DFT results

## monoclinic ordered Mg0.25Cd0.25Zn0.5S in Cm, #8
optB86b-vdW results
directional harmonic mean hole mass ⟨1/mh*⟩⁻¹: 0.435 m0